Computed values

MgAl₂TeSe₃ (P2/m) was studied in HSE, where its calculated electronic band gap equals 2.23 eV.